Simulation summary

Q: What does CCSD(T)//PBE0-D3(BJ) give for the gas-phase reaction SiMe3(OMe) + H2O → SiMe3(OH) + MeOH (remark: not checked against measurements)?
A: The ΔH_rxn at 298 K is 5.8 kJ/mol.

Task: estimate the rev-vdW-DF2//PBE0-D3(BJ) result for the gas-phase reaction Cu(acac)2 → Cu(CH3C(O)CHCO)(acac) + CH3 (acac: acetylacetonate) (remark: not checked against measurements).
Answer: ΔrH(298 K) 274.4 kJ/mol

Task: estimate the r2SCAN+rVV10//PBE0-D3(BJ) result for the gas-phase reaction CH3CH(CH3)NCHCHNC(CH2)CH3 → CH3C(CH2)NCHCHNH + CH3CHCH2 (remark: not checked against measurements).
Answer: ΔrH(298 K) 102.3 kJ/mol

Q: What does PW6B95-D3(BJ)//ωB97X-D3(BJ) give for the insertion MoOF4(g) + SiH2(g) → MoO(SiH2F)F3(g) (remark: the same calculation in ωB97M-V missed its lab check on transition metals' reaction enthalpies)?
A: The ΔrH(298 K) is -267.1 kJ/mol.

Q: What does CCSD(T)//ωB97X-D3(BJ) give for the insertion NbCl5(g) + SiH2(g) → Nb(SiH2Cl)Cl4(g) (remark: the same calculation in ωB97M-V missed its lab check on transition metals' reaction enthalpies)?
A: The ΔrH(298 K) is -222.6 kJ/mol.

Task: estimate the r2SCAN-D4//PBE0-D3(BJ) result for the gas-phase reaction PH2(NMe2) → PH3 + MeN=CH2 (remark: not checked against measurements).
Answer: ΔH_rxn at 298 K 78.2 kJ/mol

Q: What does optB88-vdW//PBE0-D3(BJ) give for the gas-phase reaction TaF3 → TaF2 + F (remark: a ground state's spin is unsure)?
A: The ΔrH(298 K) is 655.6 kJ/mol.

Task: estimate the PBE0-D3(BJ)//ωB97X-D3(BJ) result for the gas-phase oxidative addition Ru(CO)3 + Si2H6 → Ru(SiH3)2(CO)3 (remark: the same calculation in ωB97M-V missed its lab check on transition metals' reaction enthalpies).
Answer: ΔrH(298 K) -200.7 kJ/mol

Task: estimate the PBE0-D3(BJ) result for the gas-phase reaction TaI5 + H2 → TaHI4 + HI (remark: not checked against measurements).
Answer: ΔH_rxn at 298 K 90.4 kJ/mol and reaction entropy at 298 K and 1 bar 40 J/(mol K)

Q: What does RPBE//PBE0-D3(BJ) give for the gas-phase reaction CH3CH2CH2CH2CH3 → CH3CH2CH2CHCH2 + H2 (remark: not checked against measurements)?
A: The ΔrH(298 K) is 110.7 kJ/mol.

Task: estimate the ωB97M-V//PBE0-D3(BJ) result for the gas-phase reaction TeBr2 + H2O → TeBr(OH) + HBr (remark: not checked against measurements).
Answer: ΔH_rxn at 298 K 67.2 kJ/mol, Gibbs free energy of reaction at 298 K and 1 bar 66 kJ/mol, Gibbs free energy of reaction at 500 K and 1 bar 64 kJ/mol and Gibbs free energy of reaction at 700 K and 1 bar 62 kJ/mol

Task: estimate the ωB97M-V//ωB97X-D3(BJ) result for the exchange reaction Ga(C2H5)3(g) + Si2H6(g) → GaH(C2H5)2(g) + CH3CH2SiH2SiH3(g) (remark: not checked against measurements).
Answer: ΔrH(298 K) -12.4 kJ/mol, free enthalpy of reaction ΔrG at 100 °C and 1 bar -22.3 kJ/mol, free enthalpy of reaction ΔrG at 200 °C and 1 bar -25.2 kJ/mol, free enthalpy of reaction ΔrG at 300 °C and 1 bar -28.2 kJ/mol and free enthalpy of reaction ΔrG at 400 °C and 1 bar -31.2 kJ/mol